DFT results

MoNbSr₂O₆ (space group C2/m) by r2SCAN+U and HSE06 -> highest LO frequency of the IR-active modes 734 1/cm
Ca4LuO(BO3)3 (space group Cm) by DFT (r2SCAN) -> average on-site force constant of Ca 145 N/m, average on-site force constant of Lu 223 N/m, average on-site force constant of B 629 N/m, average on-site force constant of O 293 N/m
Ba2OSe (space group P4/nmm), electrons by HSE06 + SOC -> Seebeck coefficient α for a doping density of 1e+18/cm³ at room temperature -405 μV K⁻¹, Seebeck coefficient α for a doping density of 1e+19/cm³ at room temperature -214 μV K⁻¹, Seebeck coefficient α for a doping density of 1e+20/cm³ at room temperature -70 μV K⁻¹
Sr₃Ge₂B₆O₁₆ (space group P1̄), electrons as charge carriers by r2SCAN + SOC -> Seebeck coefficient α for a doping density of 1e+18/cm³ at 900 K -577 μV K⁻¹, Seebeck coefficient α for a doping density of 1e+19/cm³ at 900 K -379 μV K⁻¹, Seebeck coefficient α for a doping density of 1e+20/cm³ at 900 K -192 μV K⁻¹, Seebeck coefficient α for a doping density of 1e+21/cm³ at 900 K -51 μV K⁻¹
dicalcium ruthenate (space group Pbca) by DFT (r2SCAN) -> √⟨u_a²⟩ of O at 298 K 0.090 Å, b-axis RMS displacement of O at 298 K 0.087 Å, 298 K rms displacement ⟨u_c²⟩^(1/2) of oxygen atoms 0.079 Å
AlF3 (space group P4/nmm) by DFT (r2SCAN) -> electronic dielectric constant 1.85, lattice contribution to the static dielectric constant 2.80, refractive index n 1.36, optical birefringence 0.003, R (below E_g) 0.023, electronic dipole polarizability 2.46 Å³ per formula unit [measured: AlF3 (R-3c): refractive index 1.38 (average index)]
AuLaBaTe₃ (space group Cmcm) by r2SCAN+rVV10 -> E_hull 0.0 meV atom⁻¹, cohesive energy E_c 4.49 eV/atom, mass density 7.06 g/cm^3, spin-orbit-corrected formation energy per atom -1.519 eV/atom
TiAg₃F₇ (space group R3m), electrons as charge carriers by r2SCAN + SOC -> Seebeck coefficient α for a doping density of 1e+18/cm³ at room temperature -449 μV K⁻¹, Seebeck coefficient α for a doping density of 1e+19/cm³ at room temperature -255 μV K⁻¹, Seebeck coefficient α for a doping density of 1e+20/cm³ at room temperature -94 μV K⁻¹, Seebeck coefficient α for a doping density of 1e+21/cm³ at room temperature -20 μV K⁻¹
Pb₂OClF (space group Cmme) by DFT (r2SCAN) -> vibrational Helmholtz free energy at 50 K 30 meV atom⁻¹, vibrational Helmholtz free energy at 100 K 24 meV atom⁻¹, vibrational Helmholtz free energy at 200 K 0.0 meV atom⁻¹, vibrational Helmholtz free energy at 298 K -34 meV atom⁻¹, vibrational Helmholtz free energy at 600 K -181 meV atom⁻¹, vibrational Helmholtz free energy at 1000 K -436 meV atom⁻¹
Cu₂B₂Se₃S (space group C2), at 600 K by DFT (r2SCAN) -> cutoff frequency for 50% of the phonon heat transport in 100 nm grains 56 1/cm, cutoff frequency for 90% of the phonon heat transport in 100 nm grains 157 1/cm
AlCoLa₂O₆ (space group R3̄) by r2SCAN+U -> ε_s 24.0
BeCdSi2As4 (space group I-4) by HSE06 + SOC -> ratio of a-axis electrical conductivity to relaxation time at 900 K without doping 0.00026 ×10¹⁸ per Ω m s, c-axis electrical conductivity per relaxation time σ/τ of the undoped material at 900 K 0.00024 ×10¹⁸ per Ω m s
chalcopyrite cadmium tin arsenide by r2SCAN+rVV10 -> directionally averaged linear thermal expansion coefficient α_L at 100 K 2.3 ×10⁻⁶ K⁻¹, directionally averaged linear thermal expansion coefficient α_L at 200 K 4.6 ×10⁻⁶ K⁻¹, directionally averaged linear thermal expansion coefficient α_L at room temperature 5.2 ×10⁻⁶ K⁻¹, directionally averaged linear thermal expansion coefficient α_L at 400 K 5.5 ×10⁻⁶ K⁻¹, directionally averaged linear thermal expansion coefficient α_L at 500 K 5.6 ×10⁻⁶ K⁻¹, directionally averaged linear thermal expansion coefficient α_L at 700 K 5.7 ×10⁻⁶ K⁻¹ [measured: linear thermal expansion coefficient 4.7 10⁻⁶/K (300 K)]
Ca(OH)2 (space group C2/c), holes by HSE06 + SOC -> Seebeck coefficient α for a doping density of 1e+18/cm³ at 600 K 782 μV K⁻¹, Seebeck coefficient α for a doping density of 1e+19/cm³ at 600 K 584 μV K⁻¹, Seebeck coefficient α for a doping density of 1e+20/cm³ at 600 K 388 μV K⁻¹, Seebeck coefficient α for a doping density of 1e+21/cm³ at 600 K 204 μV K⁻¹
cubic calcium titanate, electrons as charge carriers by HSE06 + SOC -> Seebeck coefficient α for a doping density of 1e+18/cm³ at 600 K -683 μV K⁻¹, Seebeck coefficient α for a doping density of 1e+19/cm³ at 600 K -485 μV K⁻¹, Seebeck coefficient α for a doping density of 1e+20/cm³ at 600 K -291 μV K⁻¹, Seebeck coefficient α for a doping density of 1e+21/cm³ at 600 K -123 μV K⁻¹
TlSbP₂Se₆ (space group P2₁) by r2SCAN+rVV10 and r2SCAN -> highest longitudinal piezoelectric constant e 0.40 C/m², largest longitudinal piezoelectric modulus d 23.1 pC/N, largest piezoelectric shear constant d 25.5 pC/N, magnitude of the hydrostatic piezoelectric coefficient d_h 15.2 pC/N, maximum longitudinal piezoelectric voltage coefficient 172 mV m/N, maximum thickness-mode electromechanical coupling coefficient k_t² 5.1 %